Simulation summary

Al on Si's site next to interstitial F in α-quartz SiO2 in P3221 was studied in HSE06 hybrid DFT (remark: Al_Si–F_i can rearrange into a lower defect; F_i can rearrange into a lower defect), where its binding energy of the complex for Fermi level in the middle of the gap (energy released on pairing) equals -1.04 eV and its binding energy of the complex for Fermi level at the conduction band minimum (energy released on pairing) equals -1.04 eV.
The (1 0 0) surface of cubic Co2GaAl in Fm-3m (outermost layer GaAl, subsurface 2 Co and, on the other side, outermost layer 2 Co, subsurface GaAl) was studied in r2SCAN meta-GGA, where its averaged surface energy E_surf equals 2.57 J m⁻² and its mean direction-averaged surface stress (tensile positive) equals 2.8 N/m.
Within r2SCAN meta-GGA, the (01-11) surface of trigonal Ba3ZrSn2O9 in P-3m1 (outermost layer ZrSn2O6, subsurface Ba3O3, from the bulk band edges) is found to have a conduction band minimum below the vacuum level of 2.5 eV.
The (001) surface of chalcopyrite InAlAs2 in I-42d (ending in half a plane of InAl over 2 As, from the bulk band edges) was studied in HSE06 hybrid DFT, where its VBM depth below vacuum equals 5.2 eV.
Within HSE06 hybrid DFT, a silver–phosphorus defect pair (AgCd–PTe) in zinc-blende cadmium telluride in F-43m (remark: the host may rearrange around Ag_Cd–P_Te(0)) is found to have a binding energy of the complex for neutral defects (energy released on pairing) of 0.68 eV.
The (10-10) surface of BaSr2MgSi2O8 in P-3m1 (ending in half a plane of BaMg over 2 O and SrSiO2, from the bulk band edges) was studied in r2SCAN meta-GGA, where its conduction band minimum below the vacuum level equals -1.4 eV.
Within r2SCAN meta-GGA, the (10-11) surface of rhombohedral Ba3ZnO4 in R-3c (outermost layer half a plane of BaZnO, subsurface Ba, from the bulk band edges) is found to have a conduction band minimum below the vacuum level of 0.9 eV.
Within r2SCAN meta-GGA, the (10-11) surface of rhombohedral Ca4ZnSn2 in R-3m (outermost layer Ca, subsurface Sn, Ca and Zn) is found to have a mean tensile surface stress (τ11 + τ22)/2 of 0.6 N/m.
Cu2O(SeO3)2 in Pba2 was studied in r²SCAN+rVV10, where its exfoliation energy equals 36.8 meV/Å^2, its per-atom exfoliation energy equals 121 meV/atom, its electrostatic potential step across the monolayer equals 1.92 eV, its layer thickness between outermost atomic planes equals 2.39 angstrom and its interlayer distance in the bulk crystal equals 3.70 angstrom.
Within r²SCAN with HSE06 band edges, the barium vacancy (VBa) in yavapaiite-type BaGe(PO4)2 is found to have a ZPL (e⁻ capture at q = -1) of 4.67 eV, a lattice relaxation energy for electron capture by the -1 charge state of 1.42 eV, an average phonon energy for electron capture in charge state -1 of 85 meV, a classical energy barrier to non-radiative electron capture by the defect in charge state -1 of 1.86 eV, an Eem (radiative e⁻ capture, initial charge -1) of 3.25 eV and a full width at half maximum of the emission band at 300 K for electron capture at charge -1 of 0.85 eV.
The antimony self-interstitial (Sb_i) in schafarzikite-type MgSb2O4 was studied in r²SCAN with HSE06 band edges (remark: further charges may be stable), where its ZPL for capture of a valence-band hole (initial charge state +2) equals 1.73 eV, its Franck-Condon shift dFC for capture of a hole by a center of charge +2 equals 0.88 eV, its mean energy of the phonons coupled to hole capture by a centre of charge +2 equals 59 meV, its classical barrier for nonradiative hole capture in charge state +2 equals 0.20 eV, its Eem (radiative h⁺ capture, initial charge +2) equals 0.85 eV and its PL band width W(300 K) for hole capture by the +2 state equals 0.60 eV.
Fluorine replacing oxygen (FO) in ilmenite-type zinc metatitanate in R-3 was studied in r²SCAN with HSE06 band edges (remark: further charges may be stable), where its PL band width W(300 K) for hole capture by the 0 state equals 0.60 eV.